First-principles data

1. Co2Ag3Al2 (C2/m), -1.6% biaxial strain in the (001) plane: r²SCAN largest Ag–ligand distance in the first coordination shell 3.091 Å, (001) out-of-plane strain 2.741 %
2. CBr3F3Ge (C2/m): r²SCAN+D3(BJ) me* 1.80 m₀
3. B2 PtAl: r²SCAN mass per unit volume 12.80 g/cm³, average nearest-neighbor distance 2.655 Å, a-axis lattice constant 3.066 Å, ⟨dNN⟩ (Pt site, 8-fold coordination) 2.655 Å; vs observed: PtAl (P213): density 12.8 g/cm³ (X-ray)
4. Pt3Ge (P63/mmc), with the lattice vectors of Ni3Ge: vdW-DF-cx mean density of states in a window of roughly ±0.2 eV centred on EF 0.440 states/eV per atom
5. anticotunnite lithium oxide, at p = 12 GPa: HSE06+BSE binding energy of the lowest zero-momentum exciton 1.119 eV, optical gap (lowest bright exciton) 7.654 eV, n(589 nm) with excitonic effects 1.778; vs observed: Li2O (antifluorite (C1), Fm-3m) at ambient pressure: refractive index 1.644 (at 589 nm)
6. BaPbF6 (R-3): r²SCAN calculated minimum direct band gap 3.922 eV
7. Na2MnI6 (Fm-3m): MS1 magnetic moment per atom 0.33 Bohr magnetons per atom
8. LaCaPO (R-3m): MACE-MPA-0 (machine-learned potential) (remark: without LO-TO splitting) top zone-centre optical mode 455 cm^-1
9. Fe4N3 (I4/mmm): r²SCAN magnetic moment per atom 1.54 Bohr magnetons per atom
10. Pt3AgIn2 (P4/mmm): GGA-PBEsol (remark: doubtful) 589 nm reflectivity 53.95 %, Im(ñ) at 589 nm 3.145
11. Pb2MgHgS4 (Pmm2): r²SCAN volume 23.2 A^3/atom
12. Sc4Pt3In (R-3m): r²SCAN+rVV10 volume 18.6 A^3/atom